Computed values

transition-state theory on PBEsol with r2SCAN+rVV10's prefactor run on W adatom at a close-packed Cu(100) step (remark: the same calculation in r2SCAN+rVV10 missed its lab check on barriers; the adatom is metastable, as it's lower once it enters or rearranges the surface; functionals disagree on its spin) finished: periphery-diffusion hopping rate per path along the foot of the step at 25 °C = 16000 s⁻¹, periphery-diffusion hopping rate per path along the foot of the step at 100 °C = 710000 s⁻¹, periphery-diffusion hopping rate per path along the foot of the step at 250 °C = 5.2e+07 s⁻¹, periphery-diffusion hopping rate per path along the foot of the step at 400 °C = 5.6e+08 s⁻¹